Simulation summary

formula  system  method  remark  result
bare (0001)-oriented ruthenium surface  ordered monolayer of the phosphonic acid C18H39O3P (R-PO(OH)2 → RPO3H* + ½ H2, R = octadecyl), Γ = 4.54 molecules nm⁻², 2/cell  optB88-vdW on rev-vdW-DF2 geometries  this kind of calculation missed its lab check; such changes were mostly too negative; noisy by about 0.05 eV  change in work function on coating -2.65 eV
clean β-Ga2O3 (010) surface  ordered monolayer of the thiol C18H38S (R-SH → RS* + H*, R = octadecyl, H* on a surface anion), Γ = 2.91 molecules nm⁻², 2/cell  optB88-vdW on rev-vdW-DF2 geometries  this kind of calculation missed its lab check; such changes were mostly too negative  change in work function on coating (the step in the vacuum level, with no band bending) -1.08 eV
bare Ag(111)  ordered monolayer of the phosphonic acid C11H26NO3P (R-PO(OH)2 → RPO3H* + ½ H2, R = 11-aminoundecyl), 3.47 molecules per nm², 1 per cell  rev-vdW-DF2  this kind of calculation missed its lab check; such changes were mostly too negative  change in work function on coating -1.19 eV
bare (111)-oriented gold surface  ordered monolayer of the phosphonic acid C6H2F5O3P (R-PO(OH)2 → RPO3H* + ½ H2, R = pentafluorophenyl), Γ = 2.75 molecules nm⁻², 1/cell  r2SCAN+rVV10 on rev-vdW-DF2 geometries  this kind of calculation missed its lab check; such changes were mostly too negative; without the herringbone reconstruction  change in work function on coating 0.65 eV
bare (0001)-oriented cobalt surface  ordered monolayer of the carboxylic acid C11H5F17O2 (R-COOH → RCOO* + ½ H2, R = 1H,1H,2H,2H-perfluorodecyl), Γ = 2.72 molecules nm⁻², 1/cell  BEEF-vdW on rev-vdW-DF2 geometries  this kind of calculation missed its lab check; such changes were mostly too negative  change in work function on coating 0.43 eV
bare RuAl(110)  ordered monolayer of the phosphonic acid C12H27O3P (R-PO(OH)2 → RPO3H* + ½ H2, R = dodecyl), 3.19 molecules per nm², 2 per cell  BEEF-vdW on rev-vdW-DF2 geometries  this kind of calculation missed its lab check; r2SCAN+rVV10's magnetism here may be an artefact; such changes were mostly too negative  change in work function on coating -1.29 eV
clean β-Mo2N (001) surface  ordered monolayer of the thiol C12H26S (R-SH → RS* + ½ H2, R = dodecyl), Γ = 3.69 molecules nm⁻², 2/cell  r2SCAN+rVV10 on rev-vdW-DF2 geometries  this kind of calculation missed its lab check; r2SCAN+rVV10's magnetism here may be an artefact; such changes were mostly too negative  change in work function on coating -0.76 eV
(-111) face of bare monoclinic HfO2  ordered monolayer of the phosphonic acid C7H9O3P (R-PO(OH)2 → RPO3H* + H*, R = benzyl, H* on a surface anion), Γ = 2.29 molecules nm⁻², 1/cell  r2SCAN+rVV10 on rev-vdW-DF2 geometries  this kind of calculation missed its lab check; such changes were mostly too negative; protons moved, so the layer isn't quite the equation's product  change in work function on coating (the step in the vacuum level, with no band bending) -0.86 eV